When As1 Cl1 Mg2 in P3m1, trigonal is calculated with DFT (PBE) (remark: doubtful), the directionally averaged hole effective mass (harmonic mean) is 0.295 m_e.
When B6 N1 P5 in Cm, monoclinic ([100], [010] shear strain component = +4.5%) is calculated with DFT (r2SCAN), the directionally averaged hole effective mass (harmonic mean) is 0.303 m_e, the elastic strain energy is 13.10 meV per atom and the shearing stress is 8.790 GPa.
When Bi1 Hf2 K1 O6 in Amm2, orthorhombic is calculated with SCAN, the directionally averaged hole effective mass (harmonic mean) is 1.769 m_e.
When Ga2 In1 N7 Sc2 Y2 in Imm2, orthorhombic (+1% biaxial strain parallel to (010)) is calculated with DFT (r2SCAN), the directionally averaged hole effective mass (harmonic mean) is 0.466 m_e, the elastic strain energy is 2.809 meV per atom and the avg. in-plane stress (+ = tension) is 3.649 GPa.
We ran PBE+D3(BJ) on ordered SnS1.25Se0.75 in P3m1, trigonal (remark: doubtful: the gap is so narrow that the bands may be inverted) and found that its directionally averaged hole effective mass (harmonic mean) is 0.594 m_e.
We ran PBE+D3(BJ) on ordered In0.5Ga0.5S in P-6m2, hexagonal and found that its directionally averaged hole effective mass (harmonic mean) is 0.368 m_e, its Voigt–Reuss–Hill shear modulus is 18.73 GPa, its Young's modulus (Voigt–Reuss–Hill average) is 47.07 GPa, its elastic constant C11 is 88.97 GPa and its elastic constant C12 is 26.43 GPa.
When ordered Ge0.5Si0.5O2 in C2221, orthorhombic (+2% [001] uniaxial strain, lateral dimensions fixed) is calculated with DFT (PBE), the directionally averaged hole effective mass (harmonic mean) is 2.696 m_e.
We ran DFT (PBE) on ordered Hf0.5Zr0.5O2 in Pmmn, orthorhombic (remark: doubtful) and found that its directionally averaged hole effective mass (harmonic mean) is 1.250 m_e.
We ran DFT (r2SCAN) on InScN2 in P4/mmm (remark: doubtful) and found that its directionally averaged hole effective mass (harmonic mean) is 0.535 m_e.
We ran AM05 on Hf1 O4 Sn1 in Cmmm, orthorhombic and found that its directionally averaged hole effective mass (harmonic mean) is 1.750 m_e.
When a 2D sheet of tin diselenide is calculated with DFT (PBEsol), the directionally averaged hole effective mass (harmonic mean) is 0.341 m_e.
We ran revPBE on LaBiAl2O6 in I-42m (remark: doubtful) and found that its directionally averaged hole effective mass (harmonic mean) is 1.426 m_e.
When Al1 Ba2 Nb1 O6 in P4/mmm, tetragonal is calculated with DFT (r2SCAN) (remark: doubtful), the directionally averaged hole effective mass (harmonic mean) is 1.445 m_e.
When F6 Hg2 Sn1 in P-31m, trigonal is calculated with PBE+D3, the directionally averaged hole effective mass (harmonic mean) is 0.856 m_e.
We ran DFT (PBE) on titanium orthosilicate in P-3m1, trigonal (lattice parameters set to GeSiO4 values) and found that its directionally averaged hole effective mass (harmonic mean) is 1.161 m_e.
We ran PBEsol+D3(BJ) on Ca2SrP2O8 in R-3m (+3.6% uniaxial strain along [0001], other dimensions held) (remark: doubtful) and found that its directionally averaged hole effective mass (harmonic mean) is 1.841 m_e.
When Sr2BN2Br in R-3m is calculated with revPBE+D3(BJ) (remark: doubtful), the directionally averaged hole effective mass (harmonic mean) is 3.362 m_e.
We ran rev-vdW-DF2 on B2 Ga2 N3 P1 in Pmm2, orthorhombic and found that its directionally averaged hole effective mass (harmonic mean) is 1.129 m_e.
We ran rev-vdW-DF2 on In2Te5 in I4/m and found that its directionally averaged hole effective mass (harmonic mean) is 0.317 m_e, its Voigt–Reuss–Hill shear modulus is 14.87 GPa, its Young's modulus (Voigt–Reuss–Hill average) is 35.84 GPa, its elastic constant C11 is 41.37 GPa and its elastic constant C12 is 6.50 GPa.
We ran DFT (PBEsol) on ordered Hf0.75Zr0.25O2 in C2/c, monoclinic (remark: doubtful) and found that its directionally averaged hole effective mass (harmonic mean) is 1.236 m_e.
When AlSiGeTaO8 in I-4m2 (-0.5% biaxial strain in the (001) plane) is calculated with GLLB-SC, the directionally averaged hole effective mass (harmonic mean) is 1.696 m_e.
We ran DFT (r2SCAN) on Au1 C2 Cs1 N2 in R-3, rhombohedral and found that its directionally averaged hole effective mass (harmonic mean) is 1.813 m_e.
When Ag1 F2 Li1 in R-3m, rhombohedral is calculated with RPBE (remark: doubtful), the directionally averaged hole effective mass (harmonic mean) is 1.329 m_e.
We ran DFT (PBE) on Ge2 Si1 in Imm2, orthorhombic and found that its directionally averaged hole effective mass (harmonic mean) is 0.089 m_e.
When Nb1 O5 Ta1 in Pm, monoclinic (+1% biaxial strain parallel to (010)) is calculated with DFT (PBE) (remark: doubtful), the directionally averaged hole effective mass (harmonic mean) is 2.235 m_e.
We ran GLLB-SC on Li2SrGeS4 in I-42m (+1.6% biaxial strain in the (001) plane, other dimensions held) and found that its directionally averaged hole effective mass (harmonic mean) is 0.841 m_e.
When ordered Ga0.5Al0.5Sb in Pmc21, orthorhombic is calculated with MS2, the directionally averaged hole effective mass (harmonic mean) is 0.148 m_e.
When Al1 Ga1 In1 P3 in Cm, monoclinic is calculated with DFT (PBE), the directionally averaged hole effective mass (harmonic mean) is 0.248 m_e, the Voigt–Reuss–Hill shear modulus is 42.04 GPa, the Young's modulus (Voigt–Reuss–Hill average) is 105.7 GPa, the Poisson's ratio (Voigt–Reuss–Hill average) is 0.257 and the Vickers hardness predicted by an empirical model is 6.348 GPa.
We ran DFT (r2SCAN) on Ba3 Hf1 O9 Ti2 in Pmm2, orthorhombic (+2.4% biaxial strain parallel to (100)) (remark: doubtful) and found that its directionally averaged hole effective mass (harmonic mean) is 1.396 m_e.
When ε-lutetium sulfide (-1% [11-20] uniaxial strain) is calculated with DFT (PBEsol), the directionally averaged hole effective mass (harmonic mean) is 0.493 m_e, the elastic strain energy is 0.547 meV per atom and the σ_uniaxial (tensile > 0) is -0.692 GPa.
When a 2D sheet of ordered GaTe0.25Se0.25S0.5 (biaxial strain ε∥ = +4%) is calculated with DFT (r2SCAN) (remark: doubtful), the directionally averaged hole effective mass (harmonic mean) is 1.498 m_e.
When Ge1 In4 O8 in C2/m, monoclinic is calculated with DFT (r2SCAN) (remark: doubtful), the directionally averaged hole effective mass (harmonic mean) is 5.337 m_e.